{"compound": "In8Au2Pt3", "space_group": "Cmmm", "method": "r2SCAN", "ħω_p (intraband, unscreened) [eV]": 5.76, "smallest principal value of unscreened ħω_p [eV]": 5.34, "ħω of the lowest plasmon [eV]": 11.90, "Q_LSP (−ε′/ε″) at 633 nm": 0.48, "solar absorptance at zero transmittance [%]": 30, "visible light transmittance of a 10 nm film [%]": 22}
{"compound": "InPdDy", "space_group": "P-62m", "method": "r2SCAN", "ħω_p (intraband, unscreened) [eV]": 3.81, "smallest principal value of unscreened ħω_p [eV]": 3.00, "solar absorptance at zero transmittance [%]": 45, "visible light transmittance of a 10 nm film [%]": 27, "⟨ε2^inter⟩ (800–2500 nm)": 27}
{"compound": "IrTi2S6", "space_group": "C2/m", "method": "r2SCAN+rVV10", "ħω_p (intraband, unscreened) [eV]": 1.86, "smallest principal value of unscreened ħω_p [eV]": 0.24, "ħω of the lowest plasmon [eV]": 21.51, "solar absorptance at zero transmittance [%]": 64, "visible light transmittance of a 10 nm film [%]": 42, "width of the hyperbolic frequency range [eV]": 0.21}
{"compound": "BiLa4Sb2N2", "space_group": "C2/m", "method": "r2SCAN+rVV10", "ħω_p (intraband, unscreened) [eV]": 2.25, "smallest principal value of unscreened ħω_p [eV]": 0.31, "ħω of the lowest plasmon [eV]": 12.17, "solar absorptance at zero transmittance [%]": 60, "visible light transmittance of a 10 nm film [%]": 33, "width of the hyperbolic frequency range [eV]": 0.53}